Compound & Symmetry & System & measured & Functional & Result \\
\hline
Cu1 Ni12 Rb1 Sb2 Zn9 & P4mm, #99 & - & - & DFT-r2SCAN & ρ_calc 7.96 g/cm³; energy relative to competing phases 17 meV atom⁻¹; energy of cohesion 3.39 eV per atom; density of states at the Fermi level 0.29 per eV per atom \\
Hg1 Na6 Te3 & I4/mmm, #139 & - & - & r²SCAN+rVV10 & ρ_calc 4.02 g/cm³; energy relative to competing phases 34 meV atom⁻¹; energy of cohesion 2.47 eV per atom \\
Bi24Cu7FeO48 & C2 & - & - & r²SCAN+U & ρ_calc 8.52 g/cm³; energy relative to competing phases 80 meV atom⁻¹ \\
Ag2 Bi1 Nb1 O6 & R3, #146 & - & - & DFT-r2SCAN & ρ_calc 7.22 g/cm³; energy relative to competing phases 118 meV atom⁻¹; energy of cohesion 4.48 eV per atom \\
Ge1 La1 Mg1 & P4/nmm, #129 & - & - & DFT-r2SCAN & ρ_calc 5.26 g/cm³; energy of cohesion 3.89 eV per atom; density of states at the Fermi level 0.301 per eV per atom \\
pyrochlore Gd2Hf2O7 & - & - & - & DFT-r2SCAN & ρ_calc 8.91 g/cm³; energy relative to competing phases -2 meV atom⁻¹; energy of cohesion 7.51 eV per atom \\
Ba3 Cd2 Cu6 O5 Sc2 & Pmm2, #25 & - & - & DFT-r2SCAN & ρ_calc 6.36 g/cm³; energy relative to competing phases 77 meV atom⁻¹; energy of cohesion 4.69 eV per atom; density of states at the Fermi level 0.24 per eV per atom \\
Cu1 Ge3 Hf5 & P63/mcm, #193 & - & - & DFT-r2SCAN & ρ_calc 12.07 g/cm³; energy relative to competing phases 69 meV atom⁻¹; energy of cohesion 5.86 eV per atom; density of states at the Fermi level 0.60 per eV per atom \\
Hf2 N3 Ti1 & P-3m1, #164 & - & - & DFT-r2SCAN & ρ_calc 11.30 g/cm³; energy relative to competing phases 43 meV atom⁻¹; energy of cohesion 7.18 eV per atom; density of states at the Fermi level 0.33 per eV per atom \\
epsilon-Bi2O3 & Pccn, #56 & - & Bi2O3 (P21/c): cohesive energy 3.61 eV per atom (heats of formation); Bi2O3 (α (bismite), P21/c): density 9.371 g/cm³ (298 K, X-ray density) & r²SCAN+rVV10 & ρ_calc 8.94 g/cm³; energy relative to competing phases 14 meV atom⁻¹; energy of cohesion 4.06 eV per atom \\
O20 Si1 Sr19 & P21, #4 & - & - & DFT-r2SCAN & ρ_calc 4.86 g/cm³; energy relative to competing phases 87 meV atom⁻¹; energy of cohesion 5.28 eV per atom \\
Al12 Ca1 O27 Si4 & P-3, #147 & - & - & r²SCAN+rVV10 & ρ_calc 3.89 g/cm³; energy relative to competing phases 24 meV atom⁻¹; energy of cohesion 6.55 eV per atom \\
Li13MgScZr6N14 & P3 & - & - & DFT-r2SCAN & ρ_calc 4.20 g/cm³; energy relative to competing phases 15 meV atom⁻¹; energy of cohesion 4.94 eV per atom \\
Lu3Ru4Ge13 & Pm-3n & - & - & DFT-r2SCAN & ρ_calc 8.73 g/cm³; energy relative to competing phases 72 meV atom⁻¹; energy of cohesion 4.81 eV per atom; density of states at the Fermi level 0.30 per eV per atom \\
NaAgCO3 & Ibca & - & - & DFT-r2SCAN & ρ_calc 4.22 g/cm³; energy of cohesion 4.71 eV per atom \\
TaVC2 & R-3m & - & - & DFT-r2SCAN & ρ_calc 10.49 g/cm³; energy relative to competing phases 62 meV atom⁻¹; energy of cohesion 7.52 eV per atom; density of states at the Fermi level 0.35 per eV per atom \\
calcite-type AlBO3 & - & - & - & DFT-r2SCAN & ρ_calc 3.60 g/cm³; energy relative to competing phases 1 meV atom⁻¹; energy of cohesion 6.62 eV per atom \\
Bi3 Cu3 O11 & Pn-3, #201 & - & - & DFT-r2SCAN & ρ_calc 8.87 g/cm³; energy relative to competing phases 167 meV atom⁻¹; energy of cohesion 3.63 eV per atom; density of states at the Fermi level 0.14 per eV per atom \\
PtTi15O32 & I-4m2 & - & - & r²SCAN+U & ρ_calc 4.28 g/cm³; energy relative to competing phases 24 meV atom⁻¹ \\
B8 Hf5 Pb1 Sn1 & P3m1, #156 & - & - & DFT-PBEsol & ρ_calc 11.57 g/cm³; energy relative to competing phases 53 meV atom⁻¹; density of states at the Fermi level 0.17 per eV per atom \\
Cs2 Ge1 Se4 Zn1 & C2, #5 & - & - & DFT-r2SCAN & ρ_calc 4.29 g/cm³; energy relative to competing phases -8 meV atom⁻¹; energy of cohesion 3.13 eV per atom \\
B1 Mg8 O32 V15 & P1, #1 & - & - & r²SCAN+U & ρ_calc 4.11 g/cm³; energy relative to competing phases 37 meV atom⁻¹ \\
Ge7 Re3 & Cmcm, #63 & - & - & DFT-r2SCAN & ρ_calc 10.98 g/cm³; energy relative to competing phases 31 meV atom⁻¹; energy of cohesion 4.95 eV per atom; density of states at the Fermi level 0.16 per eV per atom \\
Cs1 F5 Si1 & C2, #5 & - & - & r²SCAN+rVV10 & ρ_calc 3.26 g/cm³; energy relative to competing phases 45 meV atom⁻¹; energy of cohesion 4.84 eV per atom \\
Al1 Li3 N2 & Ia-3, #206 & - & density 2.33 g/cm³ (cubic, experimental) & r²SCAN+rVV10 & ρ_calc 2.42 g/cm³; energy relative to competing phases -158 meV atom⁻¹; energy of cohesion 4.06 eV per atom \\
K5 Mo4 O16 Sb1 & P1, #1 & ISPIN = 1 & - & DFT-r2SCAN & ρ_calc 3.15 g/cm³; energy of cohesion 5.00 eV per atom \\
VO(SeO3)F & P21 & - & - & r²SCAN+rVV10 & ρ_calc 3.87 g/cm³; energy relative to competing phases 43 meV atom⁻¹; energy of cohesion 4.66 eV per atom \\
Al3 C3 La1 & P-6m2, #187 & - & - & DFT-r2SCAN & ρ_calc 4.58 g/cm³; energy of cohesion 5.66 eV per atom \\
C1 Hf3 Te1 & Cmcm, #63 & - & - & DFT-r2SCAN & ρ_calc 12.38 g/cm³; energy relative to competing phases 51 meV atom⁻¹; energy of cohesion 6.56 eV per atom; density of states at the Fermi level 0.26 per eV per atom \\
Mn1 Ni4 Zr1 & F-43m, #216 & - & - & DFT-r2SCAN & ρ_calc 8.24 g/cm³; energy relative to competing phases -4 meV atom⁻¹; energy of cohesion 4.98 eV per atom; density of states at the Fermi level 0.62 per eV per atom \\
BaCu2SnS4 & C2221 & - & BaCu2SnS4 (trigonal, P31): density 4.532 g/cm³ (directly measured density) & DFT-r2SCAN & ρ_calc 4.37 g/cm³; energy relative to competing phases 31 meV atom⁻¹; energy of cohesion 4.05 eV per atom \\
Au2 B4 Nb1 Ti2 & C2/m, #12 & - & - & DFT-r2SCAN & ρ_calc 9.79 g/cm³; energy of cohesion 6.00 eV per atom; density of states at the Fermi level 0.43 per eV per atom \\